Calculated properties

* orthorhombic PtGe: DFT (r2SCAN) density of states within about 0.2 eV of the Fermi level 0.236 states/eV per atom
* Zn, (0001) film, about 7 Å thick, with Ag for the outermost Zn: DFT-PBE (remark: doubtful) density of states within about 0.2 eV of the Fermi level 0.252 states/eV per atom
* trigonal MoTiN2 [P-3m1, trigonal]: DFT-PBEsol density of states within about 0.2 eV of the Fermi level 0.268 states/eV per atom, mean Fermi velocity 3.672 10⁵ m/s, shear modulus (Hill average) 228.0 GPa, Young's modulus (Hill average) 557.7 GPa, elastic constant C11 558.7 GPa, elastic constant C12 199.6 GPa
* tetragonal FeMnV2 [P4/mmm, tetragonal], (110) face, 6.0 Å film: DFT-PBEsol density of states within about 0.2 eV of the Fermi level 1.022 states/eV per atom, spin polarisation near the Fermi level -29.28 %, largest spin moment on one atom 0.985 μB
* trigonal InAuTe2 [P3m1, trigonal]: PBE+D3(BJ) density of states within about 0.2 eV of the Fermi level 0.236 states/eV per atom
* Heusler SnFe2Ti [Fm-3m, cubic], (110) face, 6.3 Å film: WC (remark: doubtful) density of states within about 0.2 eV of the Fermi level 1.390 states/eV per atom
* Ni3Mn, (111) film, about 8 Å thick, with Co for the outermost Ni: DFT-PBE density of states within about 0.2 eV of the Fermi level 1.246 states/eV per atom, spin polarisation near the Fermi level -28.28 %, largest spin moment on one atom 3.285 μB
* orthorhombic MoTi3N2 [Imm2, orthorhombic]: DFT (LDA) density of states within about 0.2 eV of the Fermi level 0.727 states/eV per atom
* L12 In3Sc: DFT-PBEsol (remark: doubtful) density of states within about 0.2 eV of the Fermi level 0.513 states/eV per atom, mean Fermi velocity 5.769 10⁵ m/s
* ε-InAu3: DFT (r2SCAN) density of states within about 0.2 eV of the Fermi level 0.289 states/eV per atom
* cubic ZnMn [Pm-3m, cubic], (110) face, 6.2 Å film: DFT-PBEsol density of states within about 0.2 eV of the Fermi level 0.871 states/eV per atom, spin polarisation near the Fermi level -55.35 %, largest spin moment on one atom 3.373 μB
* HfTa2O6 [P-3m1], (10-10) surface, 12.6 Å film: DFT-PBE density of states within about 0.2 eV of the Fermi level 0.384 states/eV per atom
* tetragonal Pd2GdP2 [I4/mmm, tetragonal], (100) face, 8.2 Å film: DFT (r2SCAN) (remark: doubtful) density of states within about 0.2 eV of the Fermi level 0.425 states/eV per atom, spin polarisation near the Fermi level 23.48 %
* Zr2CN [P-3m1], (10-10) surface, 5.6 Å film: DFT-PBE density of states within about 0.2 eV of the Fermi level 0.816 states/eV per atom
* cubic CuHf [Pm-3m, cubic], (110) face, 11.3 Å film: DFT-PBE density of states within about 0.2 eV of the Fermi level 1.322 states/eV per atom
* tetragonal InLi3 [I4/mmm, tetragonal], (100) face, 8.4 Å film: DFT-PBE density of states within about 0.2 eV of the Fermi level 0.445 states/eV per atom